Computed values

With DFT-r2SCAN, we obtain for the AlGaN2(0001)/YGe interface an interface energy of 1.06 J/m². With DFT-r2SCAN, we obtain for the Ge(110)/TaAl3 interface an interface energy of 1.22 J/m². Calculations on Nb3Pt on Si(001) with DFT-r2SCAN yield an interface energy of 0.25 J/m². With DFT-r2SCAN, we obtain for C49-TiSi2 on AlGaN2(0001) an interface energy of 0.66 J/m². Calculations on the α-Ga2O3(0001)/WIr interface with DFT-r2SCAN yield an interface energy of 1.67 J/m². With DFT-r2SCAN, we obtain for the GaN(0001)/Ti2AlN interface an interface energy of -1.45 J/m². Calculations on the AlSb(001)/Ta5As4 interface with DFT-r2SCAN yield an interface energy of 1.46 J/m². Calculations on Ba on CdZnTe2(110) with DFT-r2SCAN yield an interface energy of -2.92 J/m².